- carbon interstitial at the 40.5° asymmetric Σ23 grain boundary (5 -14 3)/(-5 -13 6) in body-centered cubic molybdenum, site ranked 34 of 82 by stability with a machine-learned interatomic potential (1 = most stable), 0.66 solute atoms/nm²: r2SCAN + Landauer transport (remark: this method missed its lab check on pure metals' clean boundaries) additional specific resistance due to the solute 0.062 fΩ m², resistance-area product 0.990 fΩ m², average probability that an electron coming from the (5 -14 3) grain is reflected 55.0 %, average probability that an electron coming from the (-5 -13 6) grain is reflected 54.3 %, areal Landauer conductance 0.5523 ×10¹⁵ S/m²
- F-doped bcc W Σ75 (3 -4 0)/(2 -11 10) 52.2° asymmetric GB, lowest-lying configuration found, 2.66 solute atoms nm⁻²: r2SCAN + Landauer transport (remark: this method missed its lab check on pure metals' clean boundaries; the solute changed the boundary's structure) additional specific resistance due to the solute 0.070 fΩ m², resistance-area product 1.70 fΩ m², average probability that an electron coming from the (3 -4 0) grain is reflected 57.9 %, average probability that an electron coming from the (2 -11 10) grain is reflected 58.3 %, areal Landauer conductance 0.3421 ×10¹⁵ S/m²
- O interstitial at the (2 -3 5)/(-1 0 -1) asymmetric GB (104°) of NiSi (MnP structure), site ranked 1 of 156 by stability with a machine-learned interatomic potential (1 = most stable), 0.79 solute atoms/nm²: LAK + Landauer transport (remark: the same calculation in r2SCAN missed its lab check on pure metals' clean boundaries; may depend on the cell's size; may not be converged) additional specific resistance due to the solute 0 fΩ m², resistance-area product 2.01 fΩ m², average probability that an electron coming from the (2 -3 5) grain is reflected 52.8 %, average probability that an electron coming from the (-1 0 -1) grain is reflected 56.1 %, areal Landauer conductance 0.2710 ×10¹⁵ S/m²
- C at the symmetric Σ7 (21-30)[0001] tilt GB in hexagonal close-packed Ru, interstitial impurity, 3.28 impurity atoms per nm²: r2SCAN + Landauer transport (remark: this method missed its lab check on pure metals' clean boundaries; may not be converged) additional specific resistance due to the solute 0.106 fΩ m², resistance-area product 0.682 fΩ m², electron reflection coefficient R (mean) 50.0 %, areal Landauer conductance 0.7328 ×10¹⁵ S/m²
- fcc Cu Σ5 (310)[001] symmetric tilt grain boundary with C segregant, interstitial impurity, 1.24 impurity atoms per nm²: PBEsol + Landauer transport (remark: the same calculation in r2SCAN missed its lab check on pure metals' clean boundaries) additional specific resistance due to the solute 0.143 fΩ m², resistance-area product 0.295 fΩ m², electron reflection coefficient R (mean) 25.3 %, areal Landauer conductance 0.8577 ×10¹⁵ S/m²
- S substituting for Si at the Σ3 (112)[1-10] symmetric tilt grain boundary in fluorite CoSi2, 2.89 at/nm² of solute: PBEsol + Landauer transport (remark: the same calculation in r2SCAN missed its lab check on pure metals' clean boundaries; the solute changed the boundary's structure; may not be converged) additional specific resistance due to the solute -0.29 fΩ m², resistance-area product 1.32 fΩ m², electron reflection coefficient R (mean) 51.9 %, areal Landauer conductance 0.3938 ×10¹⁵ S/m²
- silicon substituted on the Cu sublattice at the symmetric (101)[010] tilt grain boundary in θ-CuAl2, 1.08 at/nm² of solute: PBEsol + Landauer transport (remark: the same calculation in r2SCAN missed its lab check on pure metals' clean boundaries; a lower structure of the clean boundary exists; the solute hardly binds there; the solute's site lies off the boundary plane; may not be converged) additional specific resistance due to the solute 0.066 fΩ m², resistance-area product 0.704 fΩ m², electron reflection coefficient R (mean) 41.6 %, areal Landauer conductance 0.5909 ×10¹⁵ S/m²
- Σ5 (210) symmetric tilt grain boundary about the [001] axis in L12 Al3Sc, with W substituting for Al, 0.89 at/nm² of solute: r2SCAN + Landauer transport (remark: this method missed its lab check on pure metals' clean boundaries; may not be converged) additional specific resistance due to the solute 0.56 fΩ m², resistance-area product 2.10 fΩ m², electron reflection coefficient R (mean) 54.7 %, areal Landauer conductance 0.2609 ×10¹⁵ S/m²
- sulfur-containing Σ = 3 (112)[1-10] symmetrical tilt boundary in face-centred cubic Ir, substituted for Ir, areal solute concentration 5.52 atoms/nm²: r2SCAN + Landauer transport (remark: this method missed its lab check on pure metals' clean boundaries; may not be converged) additional specific resistance due to the solute 0.233 fΩ m², resistance-area product 0.808 fΩ m², electron reflection coefficient R (mean) 61.8 %, areal Landauer conductance 0.7646 ×10¹⁵ S/m²
- Mn substituting for Ti at the (011) twin boundary in C54 TiSi2, 0.88 nm⁻² solute, setting a < b < c: r2SCAN + Landauer transport (remark: this method missed its lab check on pure metals' clean boundaries; the solute hardly binds there; the solute's site lies off the boundary plane; what a magnetic solute adds depends strongly on the functional; the functionals differ on the solute's moment; may not be converged) additional specific resistance due to the solute 0.287 fΩ m², resistance-area product 1.11 fΩ m², electron reflection coefficient R (mean) 40.5 %, areal Landauer conductance 0.3640 ×10¹⁵ S/m²
- nitrogen-containing Σ = 3 (111)[1-10] symmetrical tilt (coherent twin) boundary in face-centred cubic Rh, interstitial impurity, 3.2 impurity atoms per nm²: PBEsol + Landauer transport (remark: the same calculation in r2SCAN missed its lab check on pure metals' clean boundaries; the solute hardly binds there; the solute's site lies off the boundary plane; may not be converged) additional specific resistance due to the solute 0.118 fΩ m², resistance-area product 0.196 fΩ m², electron reflection coefficient R (mean) 30.1 %, areal Landauer conductance 1.538 ×10¹⁵ S/m²
- Sn substituting for Ni at the Σ5 (310)[001] symmetric tilt grain boundary in CsCl-type NiAl, 1.29 solute atoms per nm²: LAK + Landauer transport (remark: the same calculation in r2SCAN missed its lab check on pure metals' clean boundaries; may not be converged) additional specific resistance due to the solute 0.1 fΩ m², resistance-area product 0.695 fΩ m², electron reflection coefficient R (mean) 40.9 %, areal Landauer conductance 0.5891 ×10¹⁵ S/m²
- Ti-substituted (112)[1-10] STGB (Si site) of C11b MoSi2, 1.22 at/nm² of solute: PBEsol + Landauer transport (remark: the same calculation in r2SCAN missed its lab check on pure metals' clean boundaries; may not be converged; sensitive to the cell, as the crystal has few channels) additional specific resistance due to the solute -2.5 fΩ m², resistance-area product 11.2 fΩ m², electron reflection coefficient R (mean) 61.7 %, areal Landauer conductance 0.05526 ×10¹⁵ S/m²
- interstitial hydrogen in the Σ9 (221)[1-10] symmetrical tilt boundary of CsCl-structured RuAl, 1.25 at/nm² of solute: PBEsol + Landauer transport (remark: the same calculation in r2SCAN missed its lab check on pure metals' clean boundaries; may not be converged) additional specific resistance due to the solute 0.028 fΩ m², resistance-area product 0.847 fΩ m², electron reflection coefficient R (mean) 53.9 %, areal Landauer conductance 0.6360 ×10¹⁵ S/m²